DFT results

compound  symmetry  system  method  result
ZnInAlSe<sub>4</sub>  I-4, tetragonal  -  r2SCAN+rVV10  volume 25.5 Å³/atom
CsBa<sub>2</sub>SnS<sub>4</sub>Cl  I4/mcm, tetragonal  temperature: 600 K  r2SCAN+rVV10  lattice thermal conductivity (a) 0.56 W/(m K); lattice thermal conductivity (b) 0.56 W/(m K); lattice thermal conductivity (c) 0.83 W/(m K)
Ba2PdH4  Pnma  holes  HSE06 with spin–orbit coupling  Seebeck coefficient at 600 K (doping 1e+18 per cm³) 732 μV/K; Seebeck coefficient at 600 K (doping 1e+19 per cm³) 534 μV/K; Seebeck coefficient at 600 K (doping 1e+20 per cm³) 337 μV/K; Seebeck coefficient at 600 K (doping 1e+21 per cm³) 149 μV/K
InAl11O17  P63/mmc  holes  r2SCAN with spin–orbit coupling  Seebeck coefficient at 900 K (doping 1e+18 per cm³) 769 μV/K; Seebeck coefficient at 900 K (doping 1e+19 per cm³) 570 μV/K; Seebeck coefficient at 900 K (doping 1e+20 per cm³) 371 μV/K; Seebeck coefficient at 900 K (doping 1e+21 per cm³) 165 μV/K
HgBeSe2  Pna21  -  r2SCAN meta-GGA  strongest infrared line 456 cm-1; strongest infrared line's intensity 286 km/mol; total infrared intensity 1490 km/mol; highest polar longitudinal frequency 511 cm-1
SnGeO<sub>3</sub>  R-3, rhombohedral  -  r2SCAN+rVV10 and r2SCAN  mean longitudinal polar phonon 70 meV
P  P-3m1  -  r2SCAN+rVV10  vibrational free energy (50 K) 53 meV/atom; vibrational free energy (100 K) 51 meV/atom; vibrational free energy (200 K) 39 meV/atom; vibrational free energy (298 K) 19 meV/atom; vibrational free energy (600 K) -82 meV/atom; vibrational free energy (1000 K) -273 meV/atom
SrMn<sub>4</sub>O<sub>8</sub>  C2/m, monoclinic  temperature: 300 K  r2SCAN+U  frequency below which heat is carried in 100 nm grains (50%) 152 cm-1; frequency below which heat is carried in 100 nm grains (90%) 356 cm-1